Computed values

Task: estimate the r²SCAN-D4//rev-vdW-DF2 result for gaseous MgC18H40N2Si2 in the saturated vapor over solid Mg2(C9H20NSi)4 (C9H20NSi has SMILES C[Si](C)(C)[N-]C1CCCCC1) (molecular crystal, space group P-1, Z = 1 in the primitive cell) (remark: the same calculation in rev-vdW-DF2 missed its lab check on differences between like compounds; melting and decomposition are ignored; this method overstates metal-organics' vapor pressures, on average over tenfold; a very soft mode may overstate the entropy and pressure).
Answer: mole fraction in the saturated vapor at a total pressure of 1 Torr 0.68

Q: What does r²SCAN+rVV10//rev-vdW-DF2 give for gaseous LiC10H28NOSi2 in the saturated vapor over solid Li2(hmds)2(C4H10O)2 (C4H10O has SMILES CCOCC) (molecular crystal, space group P-4n2, Z = 2 in the primitive cell) (remark: the same calculation in rev-vdW-DF2 missed its lab check on differences between like compounds; melting and decomposition are ignored; a very soft mode may overstate the entropy and pressure)?
A: The mole fraction in the saturated vapor at a total pressure of 1 Torr is 0.72.

Task: estimate the PBE0-D4//rev-vdW-DF2 result for gaseous K4(OSiMe3)4 in the saturated vapor over solid K4(OSiMe3)4 (molecular crystal, space group F-43c, Z = 2 in the primitive cell) (remark: the same calculation in rev-vdW-DF2 missed its lab check on differences between like compounds; melting and decomposition are ignored; this method overstates metal-organics' vapor pressures, on average over tenfold).
Answer: mole fraction in the saturated vapor at a total pressure of 1 Torr 1

Task: estimate the PBE0-D4//rev-vdW-DF2 result for gaseous MgC4H10O in the saturated vapor over solid Mg4(OiPr)4(Me)4 (molecular crystal, space group P2/c, Z = 2 in the primitive cell) (remark: the same calculation in rev-vdW-DF2 missed its lab check on differences between like compounds; melting and decomposition are ignored; this method overstates metal-organics' vapor pressures, on average over tenfold).
Answer: mole fraction in the saturated vapor at a total pressure of 1 Torr 2.3e-17

Q: What does rev-vdW-DF2 give for gaseous Hf2(C6H15NSi)2(NMe2)4 in the saturated vapor over solid Hf2(C6H15NSi)2(NMe2)4 (C6H15NSi has SMILES CC[Si]([N-2])(CC)CC) (P21/c molecular solid, 2 f.u. in each primitive cell, hypothetical packing borrowed from the analogous titanium compound) (remark: this method missed its lab check on differences between like compounds; melting and decomposition are ignored; this method overstates metal-organics' vapor pressures, on average over tenfold; this functional's sublimation energies depend on the pseudopotentials)?
A: The mole fraction in the saturated vapor at a total pressure of 1 Torr is 1.

Task: estimate the r²SCAN-D4//rev-vdW-DF2 result for gaseous GaC4Cl2H10N in the saturated vapor over solid Ga2(NHtBu)2Cl4 (molecular crystal, space group P21/c, 2 formula units per primitive cell) (remark: the same calculation in rev-vdW-DF2 missed its lab check on differences between like compounds; melting and decomposition are ignored; this method overstates metal-organics' vapor pressures, on average over tenfold; a very soft mode may overstate the entropy and pressure).
Answer: mole fraction in the saturated vapor at a total pressure of 1 Torr 1.7e-09

Q: What does r²SCAN+rVV10//rev-vdW-DF2 give for gaseous Ag3(C5HF6N2)3 in the saturated vapor over solid Ag3(C5HF6N2)3 (C5HF6N2 has SMILES FC(F)(F)c1cc(C(F)(F)F)[n-]n1) (molecular crystal, space group P-1, 2 formula units per primitive cell, an ordered model of a disordered crystal) (remark: the same calculation in rev-vdW-DF2 missed its lab check on differences between like compounds; melting and decomposition are ignored; a very soft mode may overstate the entropy and pressure)?
A: The mole fraction in the saturated vapor at a total pressure of 1 Torr is 1.

Q: What does r²SCAN+rVV10//rev-vdW-DF2 give for gaseous NbC13H31O5 in the saturated vapor over solid Nb2(OiPr)8(OMe)2 (hypothetical molecular solid isotypic with the tantalum analogue, P-1, Z(primitive) = 1) (remark: the same calculation in rev-vdW-DF2 missed its lab check on differences between like compounds; melting and decomposition are ignored; a very soft mode may overstate the entropy and pressure)?
A: The mole fraction in the saturated vapor at a total pressure of 1 Torr is 0.98.

Q: What does PBE0-D4//rev-vdW-DF2 give for gaseous Ag4(C10H17N2)4 in the saturated vapor over solid Ag4(C10H17N2)4 (C10H17N2 has SMILES CC1(C)CC2CC(C)(C)[N-]C2=N1) (molecular crystal, space group Fddd, 2 formula units per primitive cell, an ordered model of a disordered crystal) (remark: the same calculation in rev-vdW-DF2 missed its lab check on differences between like compounds; melting and decomposition are ignored; this method overstates metal-organics' vapor pressures, on average over tenfold)?
A: The mole fraction in the saturated vapor at a total pressure of 1 Torr is 1.

Task: estimate the PBE0-D4//rev-vdW-DF2 result for gaseous HfC14H28O5 in the saturated vapor over solid Hf2(acac)2(OiPr)6 (hypothetical molecular solid isotypic with the zirconium analogue, P-1, Z(primitive) = 1) (remark: the same calculation in rev-vdW-DF2 missed its lab check on differences between like compounds; melting and decomposition are ignored; this method overstates metal-organics' vapor pressures, on average over tenfold).
Answer: mole fraction in the saturated vapor at a total pressure of 1 Torr 3.1e-05

Q: What does PBE0-D4//rev-vdW-DF2 give for gaseous Al2(C7H17N2O)2(Me)4 in the saturated vapor over solid Al2(C7H17N2O)2(Me)4 (C7H17N2O has SMILES CN(C)CC([O-])CN(C)C) (molecular crystal, s.g. P-1, 1 formula unit per primitive cell, hypothetical, indium-analogue packing, disorder resolved into an ordered model) (remark: the same calculation in rev-vdW-DF2 missed its lab check on differences between like compounds; melting and decomposition are ignored; this method overstates metal-organics' vapor pressures, on average over tenfold)?
A: The mole fraction in the saturated vapor at a total pressure of 1 Torr is 1.

Task: estimate the r²SCAN-D4//rev-vdW-DF2 result for gaseous AlC4Cl2H10N in the saturated vapor over solid Al2(NHtBu)2Cl4 (P21/c molecular solid, 2 f.u. in each primitive cell, hypothetical packing borrowed from the analogous gallium compound) (remark: the same calculation in rev-vdW-DF2 missed its lab check on differences between like compounds; melting and decomposition are ignored; this method overstates metal-organics' vapor pressures, on average over tenfold; a very soft mode may overstate the entropy and pressure).
Answer: mole fraction in the saturated vapor at a total pressure of 1 Torr 3.9e-14

Task: estimate the rev-vdW-DF2 result for gaseous InC12H33OSi3 in the saturated vapor over solid In2(C4H11OSi)2(CH2SiMe3)4 (C4H11OSi has SMILES C[Si](C)(C)C[O-], CH2SiMe3 has SMILES C[Si](C)(C)[CH2-]) (P-1 molecular solid, 2 f.u. in each primitive cell, hypothetical packing borrowed from the analogous gallium compound) (remark: this method missed its lab check on differences between like compounds; melting and decomposition are ignored; this method overstates metal-organics' vapor pressures, on average over tenfold; a very soft mode may overstate the entropy and pressure; this functional's sublimation energies depend on the pseudopotentials).
Answer: mole fraction in the saturated vapor at a total pressure of 1 Torr 0.00041